Simulation summary

* KRb₂Ag₃O₆ [P2/m]: PBEsol G_VRH 21.90 GPa, Young's modulus E in the Hill approximation 57.16 GPa, highest phonon frequency at q = 0 for the cell used in the calculation 571.4 1/cm, RbAgO₂–KAgO₂ mixing energy (Pmmm endmembers as reference) 1.961 meV/atom, polycrystalline Poisson's ratio ν (Hill average) 0.305, longitudinal wave speed cL in a polycrystal 3.856 km s⁻¹
* PdAuBi6 [R-3]: r2SCAN lattice parameter along the a axis 7.043 Å, c 15.82 Å, density ρ 11.42 g/cm3, mean NN distance 2.807 Å, minimum nearest-neighbour distance 2.793 Å